In-Ga-Zn oxide (amorphous, 2:2:1 metal atomic ratio), O atom (bonded to 2 In and 1 Ga at 1.94 to 2.11 Å), defect-free, quenched sample 8; LAK on r2SCAN geometries (remark: such values missed their lab check; a learned potential made the glass); quadrupole coupling C_Q of ¹⁷O: 2.79 MHz